hybrid DFT (HSE06) gives ScV2O6 (Cm, monoclinic) a calculated electronic band gap of 2.0 eV.